Simulation summary

ZnTeO4 (P2/c) (for T = 300 K) was studied in r2SCAN meta-GGA, where its median MFP of heat-carrying phonons equals 28 nm, its median speed of heat-carrying phonons equals 3.0 km s⁻¹ and its median phonon lifetime (heat-carrying modes) equals 8.8 ps.
Within r2SCAN meta-GGA, marcasite-type iron diphosphide is found to have an electronic part of the relative permittivity (ε_el) of 18.4, an ionic contribution to the dielectric constant of 12.1, a refractive index of 4.28, a birefringence of 0.366, a below-gap reflectance of 0.386 and an electronic dipole polarizability of 7.68 Å³ per formula unit.
GaCuTeS (Cc) (for T = 600 K) was studied in r2SCAN meta-GGA, where its lattice contribution to the thermal conductivity along a within one grain of size 100 nm equals 2.0 W/(m K), its grain-interior phonon thermal conductivity parallel to b at 100 nm grain size equals 1.9 W/(m K) and its κ_L ∥ c (within one 100 nm grain) equals 2.2 W/(m K).
Electrons in Ba2AlH7 (C2/c) was studied in HSE06 + spin-orbit coupling, where its Seebeck coefficient α for a doping density of 1e+18/cm³ at 900 K equals -729 μV/K, its Seebeck coefficient α for a doping density of 1e+19/cm³ at 900 K equals -531 μV/K, its Seebeck coefficient α for a doping density of 1e+20/cm³ at 900 K equals -333 μV/K and its Seebeck coefficient α for a doping density of 1e+21/cm³ at 900 K equals -142 μV/K.
Holes in AgGaSnTe4 (I-4) was studied in r2SCAN + spin-orbit coupling (remark: The undoped crystal's own electrons and holes change the coefficient by 10 μV/K or more up to 10¹⁹ per cm³ at 900 K, and the second set's often at heavier doping and lower temperature too. Those values hang on the gap, and on giving electrons and holes the same relaxation time. r2SCAN usually makes a gap too narrow. HSE06 gives these bands a gap of 0.96 eV), where its (S²σ/τ)_max at room temperature subject to abs(S) ≥ 100 μV/K equals 3.1 ×10¹⁰ W/(m K² s) and its (S²σ/τ)_max at T = 600 K subject to abs(S) ≥ 100 μV/K equals 20 ×10¹⁰ W/(m K² s).
Within r2SCAN + spin-orbit coupling, C14H6AgN7O3 (Cm) is found to have an intrinsic thermopower at 900 K of 328 μV/K.
NiBi2 (C2/m) was studied in r2SCAN meta-GGA, where its electron-phonon interaction constant λ_el-ph equals 0.52, its percentage of the electron-phonon coupling constant λ from the three lowest branches equals 27 %, its superconducting T_c equals 0.74 K, its T_c (anisotropic) equals 0.84 K, its superconducting transition temperature from the McMillan formula equals 0.85 K and its Allen-Dynes superconducting critical temperature equals 0.86 K.
Within r2SCAN meta-GGA, InNaCs2F6 (Fm-3m) (for T = 300 K) is found to have a median MFP of heat-carrying phonons of 17 nm, a median speed of heat-carrying phonons of 2.0 km s⁻¹ and a median phonon lifetime (heat-carrying modes) of 7.1 ps.
Ba9Ge4O (I4/m) was studied in r2SCAN + spin-orbit coupling (remark: The undoped crystal's own electrons and holes change the coefficient by 10 μV/K or more up to 10¹⁸ per cm³ at 300 K, up to 10²⁰ at 600 K and up to 10²⁰ at 900 K, and the second set's often at heavier doping and lower temperature too. Those values, of which some even have their sign reversed, hang on the gap, and on giving electrons and holes the same relaxation time. r2SCAN usually makes a gap too narrow. HSE06 gives these bands a gap of 0.39 eV), where its equilibrium electron-hole pair density of the undoped crystal at room temperature equals 4.7e+16 cm⁻³, its equilibrium electron-hole pair density of the undoped crystal at 600 K equals 5.1e+18 cm⁻³ and its equilibrium electron-hole pair density of the undoped crystal at 900 K equals 3.7e+19 cm⁻³.
Conduction electrons in cesium magnesium iodide (P6_3/mmc) was studied in r2SCAN + spin-orbit coupling, where its Seebeck coefficient α for a doping density of 1e+18/cm³ at 900 K equals -617 μV/K, its Seebeck coefficient α for a doping density of 1e+19/cm³ at 900 K equals -420 μV/K, its Seebeck coefficient α for a doping density of 1e+20/cm³ at 900 K equals -230 μV/K and its Seebeck coefficient α for a doping density of 1e+21/cm³ at 900 K equals -84 μV/K.
Electrons in Ba4O3 (P-43m) was studied in r2SCAN + spin-orbit coupling (remark: The undoped crystal's own electrons and holes change the coefficient by 10 μV/K or more up to 10¹⁸ per cm³ at 300 K, up to 10¹⁹ at 600 K and up to 10²⁰ at 900 K, and the second set's often at heavier doping and lower temperature too. Those values hang on the gap, and on giving electrons and holes the same relaxation time. r2SCAN usually makes a gap too narrow. HSE06 gives these bands a gap of 0.46 eV), where its Seebeck coefficient α for a doping density of 1e+18/cm³ at room temperature equals -561 μV/K, its Seebeck coefficient α for a doping density of 1e+19/cm³ at room temperature equals -374 μV/K, its Seebeck coefficient α for a doping density of 1e+20/cm³ at room temperature equals -182 μV/K and its Seebeck coefficient α for a doping density of 1e+21/cm³ at room temperature equals -42 μV/K.
Within r2SCAN and r2SCAN+rVV10, W3Te2Se4 (P-6m2) (remark: signs depend on the cell's orientation) is found to have a 22 component of the linear electro-optic tensor r of -0.32 pm/V.
La3Si6N11 (P4bm) was studied in r2SCAN meta-GGA, where its electronic part of the relative permittivity (ε_el) equals 5.12, its ionic contribution to the dielectric constant equals 9.00, its refractive index equals 2.26, its birefringence equals 0.074, its below-gap reflectance equals 0.150 and its electronic dipole polarizability equals 34.8 Å³ per formula unit.
Conduction electrons in GeTa2O6 (Cc) was studied in r2SCAN + spin-orbit coupling, where its Seebeck coefficient α for a doping density of 1e+18/cm³ at 900 K equals -790 μV/K, its Seebeck coefficient α for a doping density of 1e+19/cm³ at 900 K equals -591 μV/K, its Seebeck coefficient α for a doping density of 1e+20/cm³ at 900 K equals -393 μV/K and its Seebeck coefficient α for a doping density of 1e+21/cm³ at 900 K equals -194 μV/K.
Within r2SCAN meta-GGA, ZnBaSi3O8 (P-1) is found to have an energy above the convex hull of 0.0 meV atom⁻¹, a cohesion energy of 6.01 eV/atom and a crystal density of 3.64 g/cm³.
Pt2BaS3 (P4_12_12) (for T = 600 K) was studied in r2SCAN meta-GGA, where its frequency at 50% cumulative lattice thermal conductivity for 100 nm grains equals 51 cm^-1 and its frequency at 90% cumulative lattice thermal conductivity for 100 nm grains equals 375 cm^-1.